Computed values

SiH4 adsorbed on Si(111), with one H on each top Si atom, coverage 0.87 per nm², intact
functional: r2SCAN+rVV10
remark: not checked against measurements
energy of adsorption, negative when adsorption is favorable: -0.12 eV

O2 precursor or reactant on an unpassivated monoclinic HfO2(001) surface, intact molecule, surface coverage 0.95 nm^-2
functional: ωB97M-V//r2SCAN+rVV10
remark: not checked against measurements; the surface is metastable, as it has a lower form
energy of adsorption, negative when adsorption is favorable: -0.41 eV

AlMeCl2 adsorbed on α-cristobalite SiO2(101) with 4.9 single silanols per nm², intact molecule, surface coverage 0.61 nm^-2
functional: RPBE-D3//r2SCAN+rVV10
remark: the same calculation in r2SCAN+rVV10 missed its lab check; counts from the monomer, though the vapour can be largely dimers
energy of adsorption, negative when adsorption is favorable: -1.29 eV

MoOCl4 adsorbed on bare α-Al2O3(0001), coverage 0.73 per nm², intact
functional: RPA+rSE@PBEsol//r2SCAN+rVV10
remark: not checked against measurements; partly dissociated, with a bond stretched by over 18%; a bond of the surface opens
energy of adsorption, negative when adsorption is favorable: -2.91 eV

Ru(EtCp)(dmpd) adsorbed on Ru(0001), dmpd: 2,4-dimethylpentadienyl
functional: optB88-vdW//rev-vdW-DF2
remark: the same calculation in rev-vdW-DF2 missed its lab check; an adsorbed state has a lower form, perhaps behind a barrier
E_ad (negative = bound): -1.49 eV
E_f [reference phases: Ru(s), CH4(g), H2(g)]: 12.59 eV

H2O on O-precovered Mo(110) (15.2 O/nm²), A = 1.12 nm²
functional: optB88-vdW//rev-vdW-DF2
remark: the same calculation in rev-vdW-DF2 missed its lab check on clean surfaces; the surface itself rearranges
E_ad (negative = bound): -0.94 eV
E_ads − E_ads(clean surface), positive if weaker: -0.25 eV